Simulation summary

PET-MAD-S 1.6 (machine-learned potential) predicts that Ca3Mg2Al (P4/mmm) has a lowest zone-center optical phonon frequency (negative if imaginary) of 99.15 cm-1.

DFT (PBEsol) gives a (001) slab of RuRh2 (I4/mmm) (5.7-Å-thick slab) an E_surf of 2.65 J m⁻².